Computed values

Sb2O3 in Pmmn
functional: rev-vdW-DF2
energy difference ΔE with respect to the Pccn phase: 178.8 meV atom⁻¹